thallium nickelate in #62 was studied in PBEsol+DMFT, where its maximum PM-phase persistent d-shell moment equals 0.658 μB, its largest instantaneous d-shell moment m_inst equals 1.390 μB and its quasiparticle mass renormalization equals 2.700.
Within PBEsol+DMFT, ClCoF in #11 is found to have a maximum PM-phase persistent d-shell moment of 2.908 μB and a largest instantaneous d-shell moment m_inst of 2.924 μB.
the ferrous niobate (010) surface in #12 (5.6 Å thick film) was studied in PBEsol+DMFT, where its maximum PM-phase persistent d-shell moment equals 3.881 μB and its largest instantaneous d-shell moment m_inst equals 3.899 μB.
A Sb atom occupying a Ge lattice site (Sb_Ge) in Co2GeMn in #225 (substituted fraction x = 1/8) was studied in PBEsol+DMFT, where its maximum PM-phase persistent d-shell moment equals 3.444 μB and its largest instantaneous d-shell moment m_inst equals 3.614 μB.
A (001) film of GaMnSn (thickness of about 12 Å, with substitution of the outermost Sn by In) was studied in PBEsol+DMFT, where its maximum PM-phase persistent d-shell moment equals 2.661 μB and its largest instantaneous d-shell moment m_inst equals 3.045 μB.
the Co3Si (001) surface in #63 (3.6 Å thick film) was studied in PBEsol+DMFT, where its maximum PM-phase persistent d-shell moment equals 1.530 μB, its largest instantaneous d-shell moment m_inst equals 1.834 μB and its quasiparticle mass renormalization equals 3.154.
Within PBEsol+DMFT, a La atom occupying a Sr lattice site (La_Sr) in perovskite strontium ferrate(IV) (substituted fraction x = 1/7) is found to have a maximum PM-phase persistent d-shell moment of 3.818 μB and a largest instantaneous d-shell moment m_inst of 3.970 μB.
Co3GaMg2 in #166 was studied in PBEsol+DMFT, where its maximum PM-phase persistent d-shell moment equals 0.662 μB and its largest instantaneous d-shell moment m_inst equals 1.483 μB.
the CaO8Ti2W (110) surface in #12 (14.1 Å thick film) was studied in PBEsol+DMFT, where its maximum PM-phase persistent d-shell moment equals 0.056 μB and its largest instantaneous d-shell moment m_inst equals 1.228 μB.
Within PBEsol+DMFT, a P atom occupying an O lattice site (P_O) (2-fold site) in copper(II) metasilicate in #51 (substituted fraction x = 1/18) (remark: not the ground state) is found to have a maximum PM-phase persistent d-shell moment of 0.865 μB and a largest instantaneous d-shell moment m_inst of 0.971 μB.
Within PBEsol+DMFT, a Ru atom occupying an In lattice site (Ru_In) in indium monoantimonide-I (substituted fraction x = 1/16) is found to have a maximum PM-phase persistent d-shell moment of 0.305 μB and a largest instantaneous d-shell moment m_inst of 1.426 μB.
MnMoP2 in #194 was studied in PBEsol+DMFT, where its maximum PM-phase persistent d-shell moment equals 1.265 μB and its largest instantaneous d-shell moment m_inst equals 2.219 μB.
Within PBEsol+DMFT, a Cr atom occupying a Mn lattice site (Cr_Mn) in Mn2Pd4SbSn in #166 (substituted fraction x = 1/8) is found to have a maximum PM-phase persistent d-shell moment of 4.458 μB and a largest instantaneous d-shell moment m_inst of 4.526 μB.
A Ni atom occupying a Co lattice site (Ni_Co) (12-fold site) in AsCo5Cr in #123 (substituted fraction x = 1/20) was studied in PBEsol+DMFT, where its maximum PM-phase persistent d-shell moment equals 0.521 μB and its largest instantaneous d-shell moment m_inst equals 2.118 μB.
A neutral O monovacancy (V_O) (site 3 of 8) in NbO8Ti3 in #8 (36-site supercell) was studied in PBEsol+DMFT, where its maximum PM-phase persistent d-shell moment equals 0.185 μB and its largest instantaneous d-shell moment m_inst equals 1.425 μB.
A neutral Cr monovacancy (V_Cr) in CrNTi in #129 (24-site supercell) was studied in PBEsol+DMFT, where its maximum PM-phase persistent d-shell moment equals 0.466 μB and its largest instantaneous d-shell moment m_inst equals 2.130 μB.